Compound; Space group; System; Method; Remark; Result
(10-10) hexagonal InCuY surface; P-62m, #189; thickness t = 19.3 Å; r2SCAN meta-GGA; doubtful; DOS near EF (about ±0.2 eV) 0.582 states/eV per atom
K2NaZnF6; Fm-3m; (110) surface, 11.7 Å film; HSE06 hybrid DFT; -; theoretical energy gap 0.00 eV
monoclinic Al8W3; C2/m, #12; -; HSE03; -; DOS near EF (about ±0.4 eV) 0.155 states/eV per atom
(010) monoclinic Sn2Au3Sb surface; C2/c, #15; thickness t = 8.5 Å; DFT (PBEsol); -; surface energy per unit area 0.75 J/m^2
(110) tetragonal ZnAg2La3 surface; P4/mmm, #123; thickness t = 5.3 Å; r2SCAN meta-GGA; -; surface energy per unit area 0.87 J/m^2
trigonal cesium hexachlorocerate(IV); P-3m1, #164; (0001) slab, thickness t = 12.0 Å; SCAN; doubtful: it includes the strain energy of another functional's geometry; surface energy per unit area 0.08 J/m^2
Sr3Ga2Sn3; P21/m; In substituting for Sn (9-fold site), 1 in 12; r2SCAN meta-GGA; -; theoretical energy separation between the highest filled and lowest empty states 0.000 eV
(110) tetragonal Al3IrFe2 surface; P4/mmm, #123; thickness t = 4.1 Å; PBEsol+SOC; -; surface energy per unit area 2.14 J/m^2
tetragonal silver orthosilicate; P42/n, #86; Cr replacing Si (Cr_Si), 1 out of 4; r2SCAN+rVV10; -; energy of substitution 3.01 eV
Rh3Pt; I4/mmm; neutral Rh vacancy (site 2 of 2), 32-atom cell, Pt-rich; r2SCAN meta-GGA; -; ΔEf 1.39 eV
(010) orthorhombic Sr3NaSb2H surface; Immm, #71; thickness t = 12.2 Å; HSE06 hybrid DFT; -; ionisation energy 2.68 eV
(100) monoclinic Ag5Pt7 surface; P2/m, #10; thickness t = 5.9 Å; HSE06 hybrid DFT; -; E_vac − EF 5.15 eV